{"compound": "MgₓCa₁₋ₓS (x = 0.246)", "space_group": "Fm-3m", "system": "substitutionally disordered alloy", "method": "r2SCAN meta-GGA", "volume [Å³ per atom]": 21.8}
{"compound": "Cd3BeS4", "space_group": "I-42m", "system": "Li on Cd's site, site 2a at 0 0 0, in the growth that favours it most", "method": "r2SCAN with HSE06 band edges", "ΔH_f (E_F = E_VBM + E_g/2) [eV]": 0.15}